isolated neutral V–Sr atom pair, lowest state identified, atoms colliding head-on, vs. initial relative kinetic energy
functional: scalar-relativistic CCSD(T)
remark: not checked against measurements
distance of closest approach (at 100 eV): 1.052 Å
distance of closest approach (at 300 eV): 0.811 Å
distance of closest approach (at 1000 eV): 0.571 Å
distance of closest approach (at 3000 eV): 0.3925 Å

Co(CH3CH(CH3)NCHCHNC(CH3)CH3) adsorbed on Al/Co-terminated CoAl(110)
functional: optB88-vdW//rev-vdW-DF2
remark: the same calculation in rev-vdW-DF2 missed its lab check
formation energy (against Co(s), CH4(g), NH3(g) and H2(g)): 6.78 eV

t-Hf0.5Zr0.5O2 (110) slab in vacuum (P42/nmc, 6 cation layers), indexed using lattice parameters 3.6, 3.6 and 5.2 Å, Hf planes alternating with Zr planes, 1 additional peroxidic O per 26 Å² on each of the two surfaces
functional: HSE06 on r²SCAN+rVV10 geometries
remark: not checked against measurements; it may have no barrier to the lower form; only metastable; the k-mesh can miss a band edge
ionisation energy (face with the higher vacuum level): 8.19 eV
ionisation energy (face with the lower vacuum level): 8.11 eV
electron affinity (face with the higher vacuum level): 2.98 eV
electron affinity (face with the lower vacuum level): 2.89 eV
theoretical band gap (counting any surface states): 5.21 eV

a-InGaZnO (In:Ga:Zn = 1:1:2) with one O atom replaced by N, O site coordinated by one Ga (1.92 Å), two Zn (1.94, 2.03 Å) and one In (2.20 Å) in the pristine host
functional: HISS
remark: a learned potential made the glass; not checked against measurements, and a related check on crystals missed; one site in one model
reaction energy of filling the O vacancy (negative if favourable) (from ½N2, charge 0 when empty and -1 when filled, Fermi level at the conduction band minimum): -0.82 eV
reaction energy of filling the O vacancy (negative if favourable) (from ½N2, charge +2 when empty and -1 when filled, Fermi level at the conduction band minimum): -1.32 eV

theta-aluminum(III) oxide, point defect v_O, ground-state configuration in each charge state
functional: HSE06
remark: not checked against measurements
lowest principal value of the elastic dipole (positive if it expands the crystal) (charge 0): -5.9 eV
middle principal value of the elastic dipole (positive if it expands the crystal) (charge 0): -1.4 eV
highest principal value of the elastic dipole (positive if it expands the crystal) (charge 0): -0.3 eV

the reaction PtCl2(CO)2(g) + 3 SiH2Cl2(g) → PtSi(s) + 2 SiCl4(g) + 2 CO(g) + 3 H2(g)
functional: rev-vdW-DF2
remark: this method missed its lab check, putting depositions too far uphill
electronic reaction energy: -1.91 eV
reaction free energy with each gas at 1 bar (200 °C): -3.52 eV
reaction free energy with each gas at 1 bar (300 °C): -3.81 eV
reaction free energy with each gas at 1 bar (400 °C): -4.10 eV

Pca2₁ ZrO2 with La on 6.25% and Ta on 6.25% of the cation sites, zero stress, one Zr28La2Ta2O64 special quasirandom structure (SQS)
functional: HSE06
remark: not checked against measurements
lattice constant a: 5.293 Å
lattice constant b: 5.093 Å
lattice constant c: 5.116 Å

bare Mo(110), surface Mo atom (bonded to 10 Mo, and to Mo of the adsorbate; 0.1 Å below the adsorbate-free surface's top heavy atom; one of 2 alike) beside the adsorbed product of the step MoCl3* → MoCl2* + Cl* (earlier: MoCl5 dissociates at its bond to Cl, then the fragment gives Cl to the face), coverage 0.89 per nm²
functional: RPBE ΔSCF on r²SCAN+rVV10 geometries
remark: its lab check passed, but had no case like this; the product may have lower forms
core-level Mo 3d5/2 binding energy (from the Fermi level, calibrated to one measured line): 227.45 eV
core-level Mo 3d5/2 binding-energy shift (relative to the substrate's own line): -0.44 eV

gas-phase dissociative ionization e⁻ + Cu(OMe) → Cu + OCH3⁺ (rearranged) + 2 e⁻
functional: CCSD(T)//ωB97X-D3(BJ)
remark: not checked against measurements
thermochemical threshold energy at 0 K: 9.80 eV

elementary step RuO2* → RuO* + O* on CO-covered Ru(0001) with 3.9 preadsorbed CO per nm², supercell area of 1.02 nm²
functional: RPBE//rev-vdW-DF2
remark: the clean surface was searched harder than the layer
energy of the transition state less that on the clean surface, both relative to the gas: 0.71 eV

aqueous conversion of [Ni(C3H2O4)(H2O)4] (octahedral, triplet, ligand bound by 2 carboxyl O) to [Ni(C3H2O4)(H2O)5] (octahedral, triplet, ligand bound by 1 carboxyl O), balanced by liquid water; ligand, in any protonation state: malonate
functional: LC-ωPBE-D3(BJ)/SMD//B3LYP-D4 with no outer waters
remark: not checked against measurements
standard Gibbs energy change at 25 °C: 28.5 kJ/mol

non-crystalline In–Ga–Zn oxide with [In]:[Ga]:[Zn] = 1:3:2, O atom (bonded to 2 In and 1 Zn at 1.92 to 2.06 Å), quenched sample no. 4, free of defects
functional: HSE06 on r²SCAN geometries
remark: such values missed their lab check; a learned potential made the glass
quadrupole coupling C_Q of ¹⁷O: 6.40 MHz

*CH3CHCH2 → *CH3CHCH + *H on the Al/Rh-terminated RhAl(110) facet
functional: RPBE//rev-vdW-DF2
remark: not checked against measurements
reaction energy (each species adsorbed separately): 0.25 eV

amorphous In-Ga-Zn oxide (In:Ga:Zn = 5:1:6), O atom (bonded to 2 In, 1 Ga and 1 Zn; 2.64 Å from the defect) at an O vacancy holding one H (charge -1; as H on metal; the missing O was bonded to 1 In, 1 Ga and 2 Zn; nearest metals Zn at 2.0 Å, In at 2.1 Å, Zn at 2.3 Å, Ga at 2.4 Å and Zn at 2.9 Å)
functional: LAK on r²SCAN geometries
remark: such values missed their lab check; a learned potential made the glass; it may ionize in a larger cell; metals trap two of the electrons, and in HSE06 such forms are almost never as stable as charge +1
quadrupole coupling C_Q of ¹⁷O: 3.04 MHz

amorphous Si3N4 with 4.3 NH2 and 4.3 NH per nm², reaction Mo(CO)6 → Mo(CO)5* + CO at a full inhibitor layer of acetylacetone (enol) (bound by Hacac + NH2* → C5H7O2* + NH3; 3.4 per nm²), 1.16 nm² cell
functional: ωB97M-V//r²SCAN+rVV10
remark: not checked against measurements; from a constrained structure, not a true saddle; its edge-sharing tetrahedra may be unusually reactive; one patch of a glass that a learned potential made; the slab has a lower form
transition-state energy (relative to the separated reactants): 5.49 eV
activation barrier (from the adsorbed state): 6.03 eV
shift of the transition-state energy by the inhibitor (inhibited less uninhibited surface, each at its best site): 4.92 eV

amorphous InGaZnO4 generated with a cooling rate of 270 K/ps, O atom (bonded to 2 Ga and 1 Zn; 3.64 Å from the defect) at an O vacancy holding one H (charge +1; as H on metal; the missing O was bonded to 1 In, 1 Ga and 1 Zn; nearest metals Ga at 2.0 Å, In at 2.1 Å, Zn at 2.7 Å, In at 3.1 Å and Ga at 3.4 Å)
functional: HSE06 on r²SCAN geometries
remark: such values missed their lab check; a learned potential made the glass
quadrupole coupling C_Q of ¹⁷O: 5.61 MHz

AlMe3 adsorbed on α-cristobalite SiO2(101) with 4.9 Si-CH3 per nm², coverage 0.61 per nm², intact
functional: ωB97M-V//r²SCAN+rVV10
remark: not checked against measurements
adsorption energy (against half a free Al2Me6 molecule): 0.03 eV

the aqueous cleavage of the Si-Ge bond of SiH(GeH3)(OH)-GeH3 (a cluster model of SiGe) by F⁻, 3 further explicit waters, etchant at 1 mol/L, associative path
functional: PBE0-D3(BJ)/SMD//B3LYP-D4
remark: this method missed its lab check; ωB97M-V's barriers for Ge and SiGe are far above those from measured etch rates
Gibbs energy barrier at 25 °C (largest rise from the reactants or any minimum reached first): 43.4 kJ/mol
log10 of the Eyring rate per bond in s⁻¹ (25 °C, 1 mol/L of etchant): 5.2

4H-SiC (space group P63mc), Be on C's site, 4H polytype, quasi-cubic (k) C site, charge -2, no free-carrier scattering, averaged over directions
functional: HSE06 (partly with r²SCAN force constants) + T-matrix and Boltzmann transport
remark: the same calculation in r2SCAN missed its lab check on dopants that give free carriers; the defect's scattering is probably a little low; the change in the bonds probably reaches beyond the atoms calculated
lattice thermal conductivity at 300 K (1e17 defects/cm³): 471 W/(m K)
lattice thermal conductivity at 300 K (1e18 defects/cm³): 466 W/(m K)
lattice thermal conductivity at 300 K (1e19 defects/cm³): 429 W/(m K)
lattice thermal conductivity at 300 K (1e20 defects/cm³): 290 W/(m K)
lattice thermal conductivity at 300 K (1e21 defects/cm³): 131 W/(m K)

bare β-Ga2O3(010), reaction Ga* + Al(CH3)3(g) → [1 Al in Ga's place]* + Ga(CH3)3(g) at a top Ga atom (originally bonded to 3 O), 1.37 nm² cell
functional: rev-vdW-DF2//r²SCAN+rVV10
remark: not checked against measurements; the surface is metastable, as it has a lower form
reaction energy of the conversion: -2.21 eV

clean NiAl(110) slab, O atom (bonded to C, and to 2 Al of the surface) of intact adsorbed HCHO, 1.08 nm⁻² coverage
functional: PBEsol ΔSCF on r²SCAN+rVV10 geometries
remark: its lab check passed, but had no case like this
core-level O 1s binding energy (from the Fermi level, calibrated to one measured line): 531.38 eV

Ti_W–H_ad defect pair in a free-standing trigonal-prismatic (2H) WSe2 monolayer
functional: r²SCAN+rVV10
remark: the same atoms are lower as another defect; a lower bound, as the guest's own compounds aren't counted; not checked against measurements
formation energy when neutral (W-rich, with Ti from hcp Ti and H from H2 gas): -0.34 eV
formation energy when neutral (Se-rich, with Ti from hcp Ti and H from H2 gas): -1.96 eV

isolated neutral Ba–Tl atom pair, lowest state identified, atoms colliding head-on, vs. initial relative kinetic energy
functional: scalar-relativistic CCSD(T)
remark: not checked against measurements; lacks spin-orbit coupling, which matters here
distance of closest approach (at 1 eV): 2.584 Å
distance of closest approach (at 3 eV): 2.342 Å
distance of closest approach (at 10 eV): 1.999 Å
distance of closest approach (at 30 eV): 1.668 Å
distance of closest approach (at 100 eV): 1.328 Å

interstitial H in a stack of monoclinic HfO2(010) between Mo(110) electrodes with 5.6 more O per nm², in the electrode, 3.3 Å from interface 1, 9.4×10¹³ cm⁻²
functional: PBEsol
remark: one site in one model; only its sign was checked against measurements
shift of the electron barrier (positive if the effective work function rises): -0.01 eV

gas-phase dissociative electron attachment e⁻ + InMe3(NMe3) → InMe2(NMe3)⁻ + CH3
functional: r²SCAN-D4//ωB97X-D3(BJ)
remark: not checked against measurements
thermochemical threshold energy at 0 K: 1.78 eV

interstitial H near the interface of amorphous Al2O3 on β-Ga2O3(-201), on the a-Al2O3 side, 5.3 Å from interface 1, bonds: 1 O at charge +1, 2 Al at charge -1
functional: HISS
remark: one site in one model; one charge is only metastable; the same calculation in HSE06 missed its lab check
transition level above valence band of β-Ga2O3 (+1/0): 7.28 eV

gas-phase ligand exchange WH2Cp2 + Al(CH3)3 → WH2(CH3)Cp + Al(CH3)2Cp
functional: ωB97X-D3(BJ)
activation entropy at 298 K and 1 bar (from separated reactants, singlet path): -214.4 J/(mol K)
zero-point contribution to the activation enthalpy (from separated reactants, singlet path): 13.8 kJ/mol

Cl-terminated Si(100)-(2×1) (one Cl per dimer atom), etch step (*Si)2(*SiCl)SiCl + Br2(g) → (*Si)2SiBrCl + *SiBrCl (Br2 breaking the Si-Si dimer bond), cell area 1.18 nm²
functional: RPBE//r²SCAN+rVV10
remark: not checked against measurements; a ligand bridges two atoms, which the equation doesn't show
reaction energy (from the separated reactants to the product): 1.04 eV

dissociative ionization of gas-phase CoClBr2 by electron impact to give CoClBr⁺ + Br + 2e⁻
functional: CCSD(T)//ωB97X-D3(BJ)
remark: not checked against measurements; some of this molecule's thresholds have a large triples correction
thermochemical threshold energy at 0 K: 11.84 eV

H2O2 + Al(OH)2(NHAl(OH)2(H2O))(H2O) = Al(OH)2(OOH)(H2O) + Al(OH)2(NH2)(H2O) (aqueous, left to right), undissociated solutes at 1 mol L⁻¹ in pure water, no explicit solvent molecules
functional: LC-ωPBE-D3(BJ)/SMD//B3LYP-D4
remark: checked against only a few measurements
Gibbs energy of reaction at 25 °C: -13.4 kJ/mol

Cr-doped polar orthorhombic Hf0.5Zr0.5O2 (Pca2₁) with Cr on 6.25% of cation sites and charge-compensating vacancies on 1.56% of O sites, zero external stress, single Hf15Zr15Cr2O63 SQS cell, concerted ferroelectric switching by O migration across the cation layers via Pbcm
functional: PBEsol
remark: not checked against measurements
switching barrier: 185.4 meV per formula unit
energy of the reversed state relative to the start, with the dopants left in place: 27.6 meV per formula unit
spontaneous polarization (half the charge switched along c): 73.7 μC/cm²

fluorosilicate glass (SiOF) with 7% F (modelled as Si36F8O68), one Xe atom, at one cell's bottleneck, centred 2.28 Å from the nearest atom of the undisturbed glass, closest contact Xe to O 3.02 Å
functional: rev-vdW-DF2 on r²SCAN+rVV10 geometries
remark: not checked against measurements; the glass is a bond-switching model
barrier to permeation (highest point of the easiest path through the glass, relative to the free gas): 1.02 eV
barrier to diffusion (highest point of the easiest path through the glass, relative to the lowest site): 1.38 eV